Crystal  Space group  System  Theory  Result
ScHf3Ir12  P4/mmm  -  rev-vdW-DF2  electronic DOS in a window of about ±0.4 eV centered on the Fermi energy 0.831 states/eV per atom
orthorhombic Ag₅Cu₃Ti  No. 44  -  r²SCAN-L  electronic DOS in a window of about ±0.4 eV centered on the Fermi energy 0.613 states/eV per atom; spin polarization near the Fermi level 29.43 %; largest local spin magnetic moment μ_spin 1.037 μB
γ-MoC  -  Pt atom occupying a Mo lattice site (Pt_Mo), sublattice concentration 1/18  PBEsol  electronic DOS in a window of about ±0.4 eV centered on the Fermi energy 0.268 states/eV per atom
orthorhombic In₅TaTi₆  No. 65  Sn atom occupying an In lattice site (Sn_In) (site 1 of 3), x_Sn = 10%  BEEF-vdW  electronic DOS in a window of about ±0.4 eV centered on the Fermi energy 0.994 states/eV per atom
trigonal Al₃Cu₆Co  No. 156  Li atom occupying a Cu lattice site (Li_Cu) (site 5 of 6), x_Li = 16.7%  LDA+SOC  electronic DOS in a window of about ±0.4 eV centered on the Fermi energy 0.472 states/eV per atom; total magnetic moment per cell 0.849 μB; largest local spin magnetic moment μ_spin 0.843 μB; maximum absolute m_orb over all atomic sites 0.075 μB
Ta4AlC3  P63/mmc  Zr substituting for Al, 12.5% Zr  r2SCAN  electronic DOS in a window of about ±0.4 eV centered on the Fermi energy 0.310 states/eV per atom
Ca2RhPd3Ge4  P-4m2  neutral Pd vacancy (4-fold site), 40-atom cell  HSE06  electronic DOS in a window of about ±0.4 eV centered on the Fermi energy 0.334 states/eV per atom
tetragonal Ga₂ZnMgSc₄  No. 123  -  r²SCAN-L  electronic DOS in a window of about ±0.4 eV centered on the Fermi energy 0.660 states/eV per atom